Computed values

crystal, symmetry, case, method, remark, surface energy [J/m²], observed
Zn3SeTe2, "P3m1, no. 156", "(11-20) facet, 6.3 Å film", RPBE, doubtful: it includes the strain energy of another functional's geometry, 0.2, -
TaNbSi, "P3m1, no. 156", "(11-20) facet, 6.7 Å film", MACE-MPA-0 (machine-learned potential), -, 1.1, -
alpha-Zr, "P6_3/mmc, no. 194", "(11-20) facet, 6.4 Å film", EAM (force field), doubtful: the cell's symmetry or starting geometry may have kept it from a lower structure, 1.9, "Zr (α (hcp), P63/mmc): mean surface energy 1.9 J/m²"
ZrSiC2, R3m, "(11-20) surface, 8.3 Å film", PBE, -, 1.3, -
Li2TaNbO6, "Amm2, no. 38", "(010) facet, 9.8 Å film", PBEsol, -, 0.2, -
TiZr2N3, "P-3m1, no. 164", "(10-10) facet, 8.3 Å film", MACE-MPA-0 (machine-learned potential), -, 2.4, -
CuInF4, "C2/m, no. 12", "(100) facet, 3.4 Å film", PBE+U+D3(BJ), doubtful, 1.1, -
Co2GaAl, "P4/mmm, no. 123", "(110) facet, 6.1 Å film", PBE, -, 1.8, -
LiSbTe2, "R-3m, no. 166", "(11-20) facet, 4.3 Å film", PBE+D3(BJ), doubtful: it includes the strain energy of another functional's geometry, 0.5, -
MnFeCo2, Imm2, "(010) surface, 4.0 Å film", PBEsol, -, 2.5, -
Pt2GeSi, "Pmc2_1, no. 26", "(010) facet, 6.0 Å film", WC, doubtful: it includes the strain energy of another functional's geometry, 1.9, -
RuNiAl2, "P4/mmm, no. 123", "(110) facet, 8.4 Å film", PET-OMat-S (machine-learned potential), -, 1.9, -